Calculated properties

According to transition-state theory on rev-vdW-DF2//r2SCAN+rVV10 (no better than guessing on published processes), the initial uptake of TiCl4 with no inhibitor on Cu2O(100) (native Cu oxide model, 5.6 bridging OH/nm²) vs. a-TiO2 (4.1 OH/nm²) (precursor partial pressure 10 Pa) (remark: this method missed its lab check on sticking probabilities; first steps on ideal surfaces, not a film's selectivity; one patch of a glass that a learned potential made; this approach missed its lab check on selectivity; uptake on TiO2 may be too high) has a log10 of the uptake rate on oxidised Cu over that on TiO2 at 150 °C of -0.1 and a log10 of the uptake rate on oxidised Cu over that on TiO2 at 250 °C of -0.6.